With r2SCAN+U, we obtain for Ba2NiO6Ta in Fm-3m a log moment slope with log volume of 2.10 and a hydrostatic bulk modulus of 138 GPa. Calculations on BiMnCr2O8 in Cmmm with r2SCAN+U yield a states at the Fermi level per eV per atom of its element (Bi 6s) of 0.004, a states at the Fermi level per eV per atom of its element (Bi 6p) of 0.008, a states at the Fermi level per eV per atom of its element (Mn 3d) of 0.050, a states at the Fermi level per eV per atom of its element (Cr 3d) of 0.45 and a states at the Fermi level per eV per atom of its element (O 2p) of 0.14. With HSE06, we obtain for Ti2N (dititanium nitride) in P-3m1 a calculated band gap of 0.00 eV. Calculations on BiPdPt2 in Imma with r2SCAN yield an interband ε2 (3 eV) of 18 and an interband ε2 (5 eV) of 8.0. Calculations on BaO5V2 in Pmmn with r2SCAN+U yield a shear modulus of 38.6 GPa, a Young's modulus of 97.7 GPa, a Poisson ratio of 0.26, a density of 4.56 g/cm³, a hydrostatic bulk modulus of 56.5 GPa and a universal anisotropy index of 2.2. With r2SCAN, we obtain for Ni5PtZn6 in Cmmm a reflectance (450 nm) of 46 %, a reflectance (550 nm) of 57 %, a reflectance (633 nm) of 61 % and a reflectance (650 nm) of 61 %. With r2SCAN, we obtain for Al3Ni4V in P4/mmm a formation energy of -0.53 eV/atom. Calculations on As2La4SbSe in P2/m with r2SCAN+rVV10 yield a band centre from the Fermi level (filled shells, Sb 5p) of -2.17 eV, an electrons per atom (filled shells, As 4s) of 1.5, a band centre from the Fermi level (filled shells, As 4s) of -10.45 eV, an electrons per atom (filled shells, As 4p) of 3.8, a band centre from the Fermi level (filled shells, As 4p) of -2.47 eV and an electrons per atom (filled shells, Se 4p) of 4.6. Calculations on Mn4NbRh in F-43m with r2SCAN yield a plasma frequency of 1.80 eV, a rms Fermi velocity of 1.75 ×10⁵ m/s and a resistivity times mean free path of 30.4 ×10⁻¹⁶ Ω m². Calculations on Ge6Lu4Ru7 in Im-3m with r2SCAN yield a mean Bader charge (Lu) of 1.67 e, a mean Bader charge (Ru) of -0.62 e and a mean Bader charge (Ge) of -0.39 e. With r2SCAN, we obtain for Nb3BP in Cmcm an absorption of a small sphere in water (400 to 700 nm) of 12 μm²/μm³ and an absorption of a small sphere in water (700 to 1350 nm) of 5.0 μm²/μm³. Calculations on Sr2Au2Zn in C2/m with r2SCAN yield a reflectance (450 nm) of 54 %, a reflectance (550 nm) of 56 %, a reflectance (633 nm) of 63 % and a reflectance (650 nm) of 63 %. With r2SCAN, we obtain for HfNi2Sb2Sc in I-42d a quadrupole coupling size (Hf) of 34.2 MHz, a highest NQR line (Hf) of 7.33 MHz, a field gradient Vzz (Ni) of 1.30 ×10²¹ V/m², a field gradient's asymmetry (Ni) of 0.97, a quadrupole coupling size (Ni) of 5.09 MHz and a highest NQR line (Ni) of 2.91 MHz. Calculations on Cl8Cs4NaRb3 in R-3m with r2SCAN+rVV10 shifted to the HSE06 gap yield a refractive index at long wavelengths of 1.57, an electronic permittivity of 2.47, a refractive index at 589 nm of 1.59, a birefringence at long wavelengths of 0.002, a birefringence at 589 nm of 0.002 and a Abbe number of 48. With r2SCAN, we obtain for Ni7Ti6 in R-3m (remark: metallic, and in good metals electrons carry most of the heat) a bulk over shear modulus of 2.05, a longitudinal sound speed of 6.55 km/s, a transverse sound speed of 3.56 km/s, a mean sound speed of 3.97 km/s, a Debye temperature of 503 K and a minimum lattice thermal conductivity of 1.4 W/(m K). Calculations on C3Ti4 in R-3m with r2SCAN yield an interband ε2 (3 eV) of 15 and an interband ε2 (5 eV) of 8.9.